Calculated properties

Compound; Space group; Method; Result
monoclinic BiScO3; P21/c; r2SCAN meta-GGA; "elastic stiffness constant C44 44.9 GPa; elastic stiffness constant C55 58.3 GPa; elastic stiffness constant C66 60.7 GPa; elastic stiffness constant C15 14.7 GPa; elastic stiffness constant C25 -8.1 GPa; elastic stiffness constant C35 1.9 GPa"
orthorhombic PrFeSi2; Cmcm; r2SCAN meta-GGA; "elastic stiffness constant C11 179 GPa; elastic stiffness constant C12 56.6 GPa; elastic stiffness constant C13 61.9 GPa; elastic stiffness constant C22 178 GPa; elastic stiffness constant C23 73.4 GPa; elastic stiffness constant C33 179 GPa"